Simulation summary

bare W(100), one impact of a neutral 15 eV He atom, incident along the normal, on a line that passes 0.19 Å from W 1.5 Å below the top and 0.21 Å from W 4.7 Å below the top, slab at 0 K, depths below the host's highest atom, negative above it; r2SCAN molecular dynamics (remark: one trajectory, not a mean); potential energy gain after 0.5 fs 0.11 eV; potential energy gain after 2.9 fs 0.36 eV; potential energy gain after 5.4 fs 0.97 eV; potential energy gain after 7.9 fs 2.23 eV; potential energy gain after 10.6 fs 4.06 eV; potential energy gain after 14.2 fs 13.96 eV
clean Si(100)-p(2×2) with buckled dimers, one impact of a neutral 5 eV F atom, incident at 90° to the surface plane, undeflected path 1.79 and 0.84 Å from Si atoms at the top and 1.4 Å below it, respectively, target temperature 0 K, depth increasing inward from the highest host atom; r2SCAN molecular dynamics (remark: the total energy wasn't well conserved; one trajectory, not a mean); potential energy gain after 39.1 fs -1.61 eV; potential energy gain after 48.7 fs -1.44 eV; potential energy gain after 71.9 fs 0.48 eV; potential energy gain after 105.4 fs 2.61 eV; potential energy gain after 171.1 fs 2.14 eV; potential energy gain after 243.1 fs 1.92 eV
initially bare Mo(110), then modified (added H: 4.8 per nm²), recoil ejection of H from the surface, kick along the outward normal to the H atom, which has 3 H-Mo bonds to the surface and is outermost, 0.84 nm² cell at 0 K, one trajectory after a recoil of 3.246 eV; r2SCAN molecular dynamics; potential energy gain after 2.22 fs 0.51 eV; potential energy gain after 4.79 fs 1.51 eV; potential energy gain after 7.56 fs 2.31 eV; potential energy gain after 12.47 fs 2.84 eV; potential energy gain after 19.79 fs 3.04 eV
fluorinated (1̄11) surface of monoclinic HfO₂ with 18.3 fluorine atoms per square nanometer, one impact of a neutral 15 eV Ar atom, incident along the normal, aimed at a point 0.1 Å from the highest atom, which is F, on a line that passes 0.08 Å from F 1.8 Å above the top and 0.69 Å from Hf at the top, slab at 0 K, depths below the host's highest atom, negative above it; r2SCAN molecular dynamics (remark: the total energy wasn't well conserved; one trajectory, not a mean); potential energy gain after 108.1 fs 8.19 eV; potential energy gain after 150.1 fs 8.44 eV
graphite(0001), one impact of a neutral 14 eV Ar atom, incident at 45° from the normal, on a line that passes 1.26 Å from C at the top and 0.43 Å from C at the top, slab at 0 K, depths below the host's highest atom, negative above it; r2SCAN molecular dynamics (remark: one trajectory, not a mean); potential energy gain after 46.8 fs 4.89 eV; potential energy gain after 59.1 fs 4.81 eV; potential energy gain after 71.3 fs 4.37 eV; potential energy gain after 83.3 fs 4.20 eV; potential energy gain after 95.3 fs 3.86 eV; potential energy gain after 107.3 fs 4.58 eV
bare rutile SnO2(110), recoil ejection of O from the surface, individual trajectory of oxygen recoiling perpendicularly outward from the very top of the slab, initial kinetic energy 6.169 eV, 2 O–Sn bonds to the surface, 0 K, 1.29 nm² cell; r2SCAN molecular dynamics; potential energy gain after 6.53 fs 1.65 eV; potential energy gain after 14.99 fs 3.75 eV; potential energy gain after 26.75 fs 4.81 eV; potential energy gain after 40.36 fs 5.38 eV; potential energy gain after 61.36 fs 5.41 eV
initially bare TiN(100), then modified (N replaced by 2 O: 1.4 per nm²), recoil ejection of TiO from the surface, kick along the outward normal to the group TiO as a whole, which has 4 Ti-N and 1 Ti-O bonds to the surface and whose Ti lies 1.65 Å below the highest atom, 0.71 nm² cell at 0 K, one trajectory after a recoil of 7.51 eV; r2SCAN molecular dynamics; potential energy gain after 170.93 fs 6.78 eV
Si0.5Ge0.5(100)-(2×1), with one H on each dimer atom, then modified (added HCl: 2.4 per nm²), recoil ejection of GeH2 from the surface, kick along the outward normal to the group GeH2 as a whole, which has 2 Ge-Ge bonds to the surface and whose Ge lies 3.11 Å below the highest atom, 1.22 nm² cell at 0 K, one trajectory after a recoil of 5.174 eV; r2SCAN molecular dynamics; potential energy gain after 16.19 fs 0.94 eV; potential energy gain after 31.59 fs 2.20 eV; potential energy gain after 53.59 fs 3.39 eV; potential energy gain after 91.53 fs 3.70 eV; potential energy gain after 146.98 fs 3.92 eV; potential energy gain after 196.54 fs 3.62 eV